{"formula": "Na2NbVS4", "sg": "P-6m2", "case": "neutral Va_S (6-fold site), 32-atom cell, from the pure elements", "xc": "AM05", "remark": "doubtful: it includes the strain energy of another functional's geometry", "E_form [eV]": 4.08}
{"formula": "TiMoC", "sg": "R3m", "case": "Cr substituting for Mo (site 2 of 2), 1 in 8", "xc": "HISS", "density of states within about 0.4 eV of the Fermi energy [states/eV per atom]": 0.440}
{"formula": "Rb2NiH4", "case": "slab cut parallel to the (100) plane, about 9 Å thick (on the ordered crystal's own axes), with Cl for the outermost H", "xc": "HSE12", "EA [eV]": 3.13}
{"formula": "Nb6CuP2", "sg": "P-62m", "xc": "AM05", "V/N [Å³ per atom]": 15.6}
{"formula": "KLiSeO4", "sg": "Imm2", "xc": "PBEsol", "remark": "doubtful", "direction-averaged hole mass mh (harmonic mean) [m₀]": 2.288}
{"formula": "TiMn2Ga3", "case": "slab cut parallel to the (100) plane, about 8 Å thick ({110} on the underlying tetragonal axes), with Sn for the outermost Ga", "xc": "r2SCAN", "remark": "doubtful", "density of states within about 0.2 eV of the Fermi energy [states/eV per atom]": 0.544, "spin polarization near the Fermi level [%]": 16.72, "maximum atom-resolved spin moment [μ_B]": 3.576}
{"formula": "silicon ditelluride", "case": "free-standing 2D crystal", "xc": "TM", "IP [eV]": 5.25}
{"formula": "TaSnS4", "sg": "C2/m", "case": "free-standing 2D crystal, 3 layers", "xc": "LDA", "density of states within about 0.2 eV of the Fermi energy [states/eV per atom]": 0.413}
{"formula": "Nb2Cu3Al", "sg": "P6_3/mmc", "case": "neutral Cu_Al, 36-atom cell, from the pure elements", "xc": "HSE06", "remark": "doubtful: it includes the strain energy of another functional's geometry", "E_form [eV]": 1.44}
{"formula": "NaTl3Cu4Te2O12", "sg": "C2/m", "case": "Sb_Cu, 1 in 8", "xc": "r2SCAN", "remark": "not the ground state", "cell length a [Å]": 13.07, "lattice constant b [Å]": 9.600, "lattice parameter c [Å]": 5.320, "average of the 4 shortest interatomic distances from the doping site [Å]": 2.170, "ΔV/V (per-atom volumes) [%]": 4.008}
{"formula": "Ca6PdBi2", "sg": "P-62m", "case": "(10-10) surface, 21.7 Å film", "xc": "PET-OMat-S (machine-learned potential)", "surface formation energy [J m-2]": 0.43}
{"formula": "magnesium boron nitride", "sg": "P4/mmm", "case": "Cd_B, 1 in 4", "xc": "r2SCAN", "remark": "doubtful", "energy of substitution [eV]": 4.80}